Calculated properties

Ti₅Sb₃(111) surface (space group Pnma, No. 62) by r2SCAN+rVV10 => work function φ 4.06 eV